Calculated properties

According to transition-state theory on RPBE//r2SCAN+rVV10, the reaction Ge-O-H* + InMe3 → Ge-O-InMe2* + CH4 (next cycle's ligand exchange; following O-H* + GeCl4 → O-GeCl3* + HCl and then O-GeCl3* + H2O → O-GeCl2(OH)* + HCl and then O-GeCl2(OH)* + H2O → O-GeCl(OH)2* + HCl and then O-GeCl(OH)2* + H2O → O-Ge(OH)3* + HCl; the grafted Ge is bonded to one O of the surface) on (101) surface of α-cristobalite SiO2 with 4.9 Q³ silanols per nm² (1.63 nm² supercell) (remark: r2SCAN+rVV10 missed its lab check on barriers) has a log10 of the rate of crossing the barrier in s⁻¹ (from the gas at 1 Torr, per free site, 100 °C) of -8.3, a log10 of the rate of crossing the barrier in s⁻¹ (from the gas at 1 Torr, per free site, 200 °C) of -6.4, a log10 of the rate of crossing the barrier in s⁻¹ (from the gas at 1 Torr, per free site, 300 °C) of -5.2 and a log10 of the rate of crossing the barrier in s⁻¹ (from the gas at 1 Torr, per free site, 400 °C) of -4.3.